In2Ga3AsN4 [P1] was studied in PBEsol, where its volume per atom equals 14.7 A^3/atom.
A neutral N-site vacancy (V_{N}) in AlBNAs [No. 1] (calculated in a cell of 36 atoms) was studied in PBEsol, where its electronic DOS in a window of about ±0.4 eV centered on the Fermi energy equals 0.159 states/eV per atom.